DFT results

According to r2SCAN+rVV10 with dielectric-dependent hybrid r2SCAN band edges, B3 BeTe (100)/cubic AlAs (100), fit 2 has a band offset VBM(BeTe) − VBM(AlAs) of 0.66 eV.